Hf2NbCN2 (I4mm)
functional: GGA-PBEsol
cell volume per atom: 11.3 Å³/atom

intermetallic W4Ni3 (Fmm2, No. 42)
functional: GGA-PBE
cell volume per atom: 14.0 Å³/atom

Al2SeS (P-6m2)
functional: LDA
cell volume per atom: 22.4 Å³/atom

Pb4SSeTe2 (Pmm2, No. 25), +1.6% biaxial strain in the (010) plane
functional: GGA-PBEsol
cell volume per atom: 31.0 Å³/atom

Ga2NAs (P3m1, No. 156), +1.2% biaxial strain in the (0001) plane
functional: MACE-MPA-0+D3(BJ) (machine-learned potential)
cell volume per atom: 17.0 Å³/atom

BiVO2Se2 (Cmmm, No. 65)
functional: GGA-PBE
cell volume per atom: 19.0 Å³/atom

SnGeSSe (Pm)
functional: LDA
cell volume per atom: 22.7 Å³/atom

Mg3SeTe2 (P3m1, No. 156), +0.5% biaxial strain in the (0001) plane
functional: GGA-PBEsol
cell volume per atom: 31.0 Å³/atom